(10-11)-oriented Ca5Pb3 surface (P63/mcm, #193), 10.4 Å thick film
functional: PBEsol
ionization energy: 2.27 eV